First-principles data

We ran HSE06 on Si on Zn's site near the interface of amorphous Al2O3 on amorphous InGaZn4O7 (2.6 Å into the amorphous InGaZn4O7 from interface 1) (remark: one site in one model; shallow levels aren't counted) and found that its stable charge across the gap of amorphous InGaZn4O7 is 2 e.

We ran HSE06 on V_O + 2 H near the a-HfO2/a-InGaZn4O7 interface (2.7 Å into the amorphous InGaZn4O7 from interface 1) (remark: one site in one model; shallow levels aren't counted; the passivant doesn't stay bonded at the defect) and found that its stable charge across the gap of amorphous InGaZn4O7 is 4 e.